* Ru monomer on Cu(100): transition-state theory on PBEsol with r2SCAN+rVV10's prefactor (remark: the same calculation in r2SCAN+rVV10 missed its lab check on barriers; the prefactor is assumed, and may be tenfold off) site-exchange rate per path with a top-layer atom, 25 °C 5.0 s⁻¹, site-exchange rate per path with a top-layer atom, 100 °C 1200 s⁻¹, site-exchange rate per path with a top-layer atom, 250 °C 640000 s⁻¹, site-exchange rate per path with a top-layer atom, 400 °C 2.1e+07 s⁻¹
* a single Mo adatom on one layer of pseudomorphic Pt on W(110): transition-state theory on PBEsol with r2SCAN+rVV10's prefactor (remark: not checked against measurements; functionals disagree on its spin; the added element's arrangement is assumed; the prefactor is assumed, and may be tenfold off) site-exchange rate per path with a top-layer atom, 25 °C 360 s⁻¹, site-exchange rate per path with a top-layer atom, 100 °C 39000 s⁻¹, site-exchange rate per path with a top-layer atom, 250 °C 8.2e+06 s⁻¹, site-exchange rate per path with a top-layer atom, 400 °C 1.6e+08 s⁻¹